Q: What does hybrid DFT (HSE06) give for S substituting for O in α-aluminum(III) oxide in R3̄c, #167 (net spin 1 μB at charge +3 and 0 μB at charge +2, in a metastable form at charge +2) (remark: it has rearranged away from the named sites; one charge is never the lowest (negative U))?
A: The (2+/3+) defect level above the top of the valence band is 1.84 eV and the (2+/3+) defect level below the bottom of the conduction band is 6.28 eV.

Q: What does DFT (PBEsol) give for tetragonal P42/nmc HfO₂ with Al substituting 6.25% of the cation sites and charge-compensating vacancies on 1.56% of the O sites (clamped to the polar phase's (111) plane at -3% biaxial strain, in its own lowest orientation, one quasi-random Hf30Al2O63 cell) (remark: not checked against measurements; the tetragonal cell is distorted, and is tetragonal only on average)?
A: The theoretical energy band gap (counting any defect levels) is 4.2 eV.

Q: What does PBE0-D3(BJ)//ωB97X-D3(BJ) give for the gas-phase ion-pair formation e⁻ + MoMeF5 → MoF5⁻ + CH3⁺ + e⁻ (remark: not checked against measurements)?
A: The thermochemical reaction threshold ΔE(0 K) is 7.85 eV.

Q: What does B2GP-PLYP-D3(BJ)//ωB97X-D3(BJ) give for gaseous VCl2 (name: vanadium dichloride) (remark: not checked against measurements)?
A: The vertical ionization energy is 9.40 eV, the first adiabatic ionization energy is 9.05 eV, the electron affinity at the fixed neutral geometry is 1.36 eV, the AEA is 1.54 eV and the vertical detachment energy of the anion is 1.76 eV.